First-principles data

| compound | symmetry | case | theory | shear modulus G [GPa] | modulus of elasticity in tension [GPa] |
|---|---|---|---|---|---|
| SrIr4Al2Si2 | P4/mmm | - | GGA-PBEsol | 114 | 280 |
| Rb3BaGd2Lu2O7N | Cm | - | r2SCAN+rVV10 | 57 | 144 |
| tetragonal Ti$_2$IrAg$_2$ | I4/mmm, no. 139 | - | r2SCAN meta-GGA | 60 | 158 |
| cubic Co$_2$AlGe | Fm$\bar{3}$m, no. 225 | - | r2SCAN meta-GGA | 97 | 249 |
| orthorhombic SrTeSe$_3$ | P2$_1$2$_1$2$_1$, no. 19 | - | r2SCAN+rVV10 | 21 | 53 |
| orthorhombic Ca$_2$Pd$_2$Ga | Immm, no. 71 | - | r2SCAN meta-GGA | 30 | 78 |
| tetragonal YPd$_5$Hg$_2$ | I4/mmm, no. 139 | - | r2SCAN meta-GGA | 40 | 110 |
| orthorhombic NaRhRuO$_4$ | Pnma, no. 62 | - | r2SCAN meta-GGA | 74 | 195 |
| CdSiN2 | Pna21 | - | r2SCAN meta-GGA | 97 | 248 |
| orthorhombic Rb$_4$Nb$_9$O$_{16}$ | Fmm2, no. 42 | - | r2SCAN meta-GGA | 65 | 167 |
| tetragonal Y$_2$MgRh$_2$ | P4/mbm, no. 127 | - | GGA-PBEsol | 30 | 81 |
| monoclinic CsCu$_3$Co$_4$Ge$_2$O$_{12}$ | C2/m, no. 12 | - | r2SCAN+U | 41 | 108 |
| orthorhombic PtSn$_3$O$_8$ | Pmn2$_1$, no. 31 | - | r2SCAN+rVV10 | 98 | 256 |
| monoclinic Zr$_{36}$Au$_{16}$C$_{18}$PS | Pm, no. 6 | - | r2SCAN meta-GGA | 60 | 159 |
| tetragonal LiPt$_2$Al | I4/mmm, no. 139 | - | r2SCAN+rVV10 | 85 | 219 |
| WAs2O7 | P21 | - | r2SCAN+U | 19 | 44 |
| Tb3Pd3Ga8 | Imm2 | - | r2SCAN meta-GGA | 40 | 107 |
| trigonal MoNiP$_8$ | P$\bar{3}$1c, no. 163 | - | r2SCAN meta-GGA | 114 | 271 |
| Y6Hf5N9 | R-3m | - | r2SCAN meta-GGA | 132 | 320 |
| rhombohedral Al$_5$Rh$_3$O$_{12}$ | R3, no. 146 | - | r2SCAN meta-GGA | 129 | 330 |
| cubic Laves phase YCo$_2$ | - | treated as non-magnetic | r2SCAN meta-GGA | 47.8 | 129 |
| Cd4PS2Cl | I-4 | - | r2SCAN+rVV10 | 13 | 37 |
| tetragonal Zr$_2$Cd$_3$ | I4/mmm, no. 139 | - | GGA-PBEsol | 29 | 78 |
| Pd2B | Pbcn | - | r2SCAN meta-GGA | 49 | 134 |